At the DFT-r2SCAN level, cleavage through a sheet of interstitial N in the (111) plane of Ir (Fm-3m) (3.91 N per nm² or 1 per 4 primitive cells of the plane, neutral cell, cut between atomic planes 2.22 Å apart) shows a rigid separation energy (at a rigid opening of 2.2 Å) of 3.706 J/m² and a rigid separation energy (rigidly separated, far apart) of 3.874 J/m².
At the DFT-r2SCAN level, decohesion at a (100) layer of platinum atoms substituting for molybdenum in cubic molybdenum (Im-3m) (2.52 Pt atoms/nm² (1 per 4 primitive surface cells), charge-neutral supercell, cleaved between atomic layers 1.58 Å apart) (remark: r2SCAN probably overstates the clean faces' magnetism) shows a rigid separation energy (rigidly separated, far apart) of 6.672 J/m².